Simulation summary

r2SCAN+rVV10 gives CuGeAsTe (P2_1/c) a second-largest principal plasma energy ħω_p as a fraction of the largest of 0.69, a planar-surface α_s of 60 %, a visible light transmittance of a film 10 nm thick of 51 %, a plasmonic figure of merit −ε′/ε″ at 1064 nm of 0.32, a power reflection coefficient at 1064 nm of 49 % and a polarised reflectance contrast ΔR at 1064 nm of 56 points. r²SCAN gives the (0001) facet of SnMn3Ge2 (P6/mmm) a surface energy of 1.16 J m⁻². r2SCAN+rVV10 gives BaGaBO3F2 (P6_3/m) a calculated E_gap of 6.00 eV. r2SCAN+rVV10 with the gap of HSE06, with independent particles gives Cd2MgGeTe2Se2 (P3m1) a maximum refractive index over all polarization directions at a wavelength of 1550 nm of 3.26. r2SCAN+rVV10 gives Zn2Cd2BaSe4S (P-4m2) a K_0 of 58 GPa. HSEsol predicts that beta-MgH2 (Pa-3) has a calculated min. direct gap of 4.29 eV, a crystal density of 1.61 g/cm^3 and an E_hull (compound itself excluded from the hull) of 24 meV/atom. When MgH2 (tetragonal, P42/mnm) is measured, the density is 1.45 g/cm³ (298 K). r2SCAN+rVV10 predicts that CdTe2 (Pbca) has an enthalpy of formation of -0.28 eV per atom. r²SCAN gives NbScCa2O6 (R3) a crystal density of 4.18 g/cm^3, an E_hull (compound itself excluded from the hull) of 19 meV/atom and a cohesion energy of 6.57 eV per atom.